Simulation summary

Task: estimate the HSE06 result for CuFMnO5Te [No. 33].
Answer: maximum on-site magnetic moment 3.25 μB, net magnetization 0.00 T and energy gain of the FM state over the most stable alternative spin configuration -12 meV per magnetic atom